Computed values

fluorinated wurtzite ZnO(10-10) with 11.9 F per nm², surface Zn atom (bonded to 3 F and O, and to Cl of the adsorbate; 1.4 Å below the adsorbate-free surface's top heavy atom) beside intact adsorbed HfCl4, surface coverage 0.75 nm⁻² / r2SCAN ΔSCF on r2SCAN+rVV10 geometries (remark: its lab check passed, but had no case like this; the surface is metastable, as it has a lower form; its calibration, in a metal, may not carry over; at best metastable, as a reacted form is lower; a bond of the surface opens) / EB(Zn 2p3/2) (adsorbate-free surface E_vac = 0, calibrated to one experimental line) 1028.38 eV